DFT results

* MoCrRh6 (No. 123): r2SCAN interband ε2 (3 eV) 25, interband ε2 (5 eV) 6.0
* Pd2CuGe (No. 63): r2SCAN interband ε2 (0.5 eV) 71, interband ε2 (0.75 eV) 28, interband ε2 (1 eV) 24, interband ε2 (1.25 eV) 23, interband ε2 (1.5 eV) 16, interband ε2 (2 eV) 16
* pentlandite Co8FeS8: r2SCAN interband ε2 (0.5 eV) 38, interband ε2 (0.75 eV) 41, interband ε2 (1 eV) 28, interband ε2 (1.25 eV) 19, interband ε2 (1.5 eV) 17, interband ε2 (2 eV) 37
* LaPdPt2Ga2 (No. 164): r2SCAN interband ε2 (0.5 eV) 74, interband ε2 (0.75 eV) 61, interband ε2 (1 eV) 40, interband ε2 (1.25 eV) 25, interband ε2 (1.5 eV) 17, interband ε2 (2 eV) 17
* Au2Zn3 (No. 164): r2SCAN interband ε2 (0.5 eV) 24, interband ε2 (0.75 eV) 27, interband ε2 (1 eV) 23, interband ε2 (1.25 eV) 13, interband ε2 (1.5 eV) 10, interband ε2 (2 eV) 18
* Mo2Pd6Ag (No. 187): r2SCAN interband ε2 (3 eV) 16, interband ε2 (5 eV) 7.4
* Ni4GaGe3 (No. 8): r2SCAN interband ε2 (0.5 eV) 61, interband ε2 (0.75 eV) 29, interband ε2 (1 eV) 21, interband ε2 (1.25 eV) 21, interband ε2 (1.5 eV) 19, interband ε2 (2 eV) 17
* Mg8Ni2In (No. 12): r2SCAN interband ε2 (3 eV) 7.6, interband ε2 (5 eV) 1.9
* Zr2RuAl3 (P63/mmc): r2SCAN interband ε2 (0.5 eV) 50, interband ε2 (0.75 eV) 38, interband ε2 (1 eV) 35, interband ε2 (1.25 eV) 30, interband ε2 (1.5 eV) 34, interband ε2 (2 eV) 22
* BaCu2In (No. 166): r2SCAN interband ε2 (0.5 eV) 32, interband ε2 (0.75 eV) 26, interband ε2 (1 eV) 20, interband ε2 (1.25 eV) 12, interband ε2 (1.5 eV) 11, interband ε2 (2 eV) 8.8
* ZrIrSi2 (No. 63): r2SCAN interband ε2 (0.5 eV) 73, interband ε2 (0.75 eV) 43, interband ε2 (1 eV) 30, interband ε2 (1.25 eV) 24, interband ε2 (1.5 eV) 25, interband ε2 (2 eV) 15
* In2Sn2Bi (No. 164): r²SCAN+rVV10 interband ε2 (0.5 eV) 209, interband ε2 (0.75 eV) 116, interband ε2 (1 eV) 80, interband ε2 (1.25 eV) 63, interband ε2 (1.5 eV) 44, interband ε2 (2 eV) 26
* Y3ZrAl8 (No. 156): r2SCAN interband ε2 (0.5 eV) 72, interband ε2 (0.75 eV) 41, interband ε2 (1 eV) 36, interband ε2 (1.25 eV) 27, interband ε2 (1.5 eV) 24, interband ε2 (2 eV) 27
* PdSb2 (Pnnm): r2SCAN interband ε2 (0.5 eV) 31, interband ε2 (0.75 eV) 27, interband ε2 (1 eV) 30, interband ε2 (1.25 eV) 26, interband ε2 (1.5 eV) 30, interband ε2 (2 eV) 34
* Mg3Si2 (No. 15): r2SCAN interband ε2 (3 eV) 24, interband ε2 (5 eV) 5.5
* La3Cu4P4O2 (No. 139): r2SCAN interband ε2 (3 eV) 13, interband ε2 (5 eV) 6.0
* Ca3Cu2Ga4 (No. 12): r2SCAN interband ε2 (0.5 eV) 60, interband ε2 (0.75 eV) 42, interband ε2 (1 eV) 35, interband ε2 (1.25 eV) 24, interband ε2 (1.5 eV) 24, interband ε2 (2 eV) 16
* NbPt9Ga2 (No. 123): r2SCAN interband ε2 (0.5 eV) 23, interband ε2 (0.75 eV) 30, interband ε2 (1 eV) 35, interband ε2 (1.25 eV) 40, interband ε2 (1.5 eV) 36, interband ε2 (2 eV) 37
* Sc2MgPd2Zn2 (No. 12): r2SCAN interband ε2 (3 eV) 8.6, interband ε2 (5 eV) 7.4
* Ca3Pd4P4 (No. 47): r2SCAN interband ε2 (3 eV) 8.8, interband ε2 (5 eV) 6.2
* Ni2Cu8Au (No. 12): r2SCAN interband ε2 (3 eV) 8.7, interband ε2 (5 eV) 6.9
* Hf4Ru2In5 (No. 10): r2SCAN interband ε2 (0.5 eV) 68, interband ε2 (0.75 eV) 43, interband ε2 (1 eV) 35, interband ε2 (1.25 eV) 34, interband ε2 (1.5 eV) 28, interband ε2 (2 eV) 23
* YFe3Ge2 (No. 194): r2SCAN interband ε2 (0.5 eV) 70, interband ε2 (0.75 eV) 41, interband ε2 (1 eV) 32, interband ε2 (1.25 eV) 23, interband ε2 (1.5 eV) 20, interband ε2 (2 eV) 16
* WMoC2 (No. 44): r2SCAN interband ε2 (3 eV) 21, interband ε2 (5 eV) 13